DFT results

When Hf0.5Zr0.5O2 with the monoclinic P21/c structure, Pb acceptors on 3.12% of the cation sublattice, O-site vacancies (1.56%) providing charge compensation (zero external stress, random alloy modelled by one Zr16Hf15PbO63 SQS) is calculated with r2SCAN+rVV10, the beta angle of the monoclinic unit cell is 98.9 degrees and the cell volume normalised by the number of cation sites is 34.71 Å^3.
When P21/c monoclinic Hf0.5Zr0.5O2 with 6.25% Y and 3.12% Ce cation-site substitution and 1.56% compensating O-site vacancies (zero external stress, random alloy modelled by one Zr15Hf14Y2CeO63 SQS) is calculated with r2SCAN+rVV10, the beta angle of the monoclinic unit cell is 99.2 degrees and the cell volume normalised by the number of cation sites is 35.35 Å^3.
We ran r2SCAN+rVV10 on P21/c monoclinic Hf0.5Zr0.5O2 with 6.25% La and 6.25% Al cation-site substitution and 3.12% compensating O-site vacancies (zero external stress, random alloy modelled by one Hf14Zr14La2Al2O62 SQS) and found that its beta angle of the monoclinic unit cell is 98.2 degrees and its cell volume normalised by the number of cation sites is 34.81 Å^3.
When the P21/c monoclinic phase of Hf0.5Zr0.5O2 with Ga dopants on 3.12% of cation sites and Ta co-dopants on 3.12% (zero external stress, random alloy modelled by one Hf15Zr15GaTaO64 SQS) is calculated with r2SCAN+rVV10, the beta angle of the monoclinic unit cell is 99.0 degrees and the cell volume normalised by the number of cation sites is 34.45 Å^3.
We ran r2SCAN+rVV10 on the P21/c monoclinic phase of Hf0.5Zr0.5O2 with Gd dopants on 12.5% of cation sites and Nb co-dopants on 12.5% (zero external stress, random alloy modelled by one Hf12Zr12Gd4Nb4O64 SQS) and found that its beta angle of the monoclinic unit cell is 98.9 degrees and its cell volume normalised by the number of cation sites is 35.07 Å^3.
When monoclinic (P21/c) ZrO2 with Ga on 6.25% of the cation sites and Nb on 6.25% of the cation sites (stress-free, one quasi-random Zr28Ga2Nb2O64 cell) is calculated with r2SCAN+rVV10, the beta angle of the monoclinic unit cell is 98.9 degrees and the cell volume normalised by the number of cation sites is 34.68 Å^3.
When Zr-doped monoclinic HfO2 (P21/c, 75% of cation sites) with the dopants successively filling adjacent cation planes perpendicular to the a axis of the polar phase (relaxed lattice, Zr24Hf8O64 simulation cell) is calculated with r2SCAN+rVV10, the beta angle of the monoclinic unit cell is 99.2 degrees and the cell volume normalised by the number of cation sites is 34.82 Å^3.
When the monoclinic P21/c phase of ZrO2 with 3.12% of the O atoms removed for charge compensation and 12.5% of the cations replaced by Al, layer by layer, in adjacent cation planes normal to the b axis of the ferroelectric phase (relaxed lattice, Zr28Al4O62 simulation cell) is calculated with r2SCAN+rVV10 (remark: the monoclinic phase is strongly distorted), the beta angle of the monoclinic unit cell is 99.3 degrees and the cell volume normalised by the number of cation sites is 34.53 Å^3.
We ran r2SCAN+rVV10 on Hf0.5Zr0.5O2 with the monoclinic P21/c structure, Sc acceptors on 6.25% of the cation sublattice, O-site vacancies (1.56%) providing charge compensation (zero external stress, random alloy modelled by one Hf15Zr15Sc2O63 SQS) and found that its beta angle of the monoclinic unit cell is 99.3 degrees and its cell volume normalised by the number of cation sites is 34.65 Å^3.
We ran r2SCAN+rVV10 on ZrO2 with the monoclinic P21/c structure, Sb acceptors on 12.5% of the cation sublattice, O-site vacancies (3.12%) providing charge compensation (zero external stress, random alloy modelled by one Zr28Sb4O62 SQS) and found that its beta angle of the monoclinic unit cell is 98.6 degrees and its cell volume normalised by the number of cation sites is 35.88 Å^3.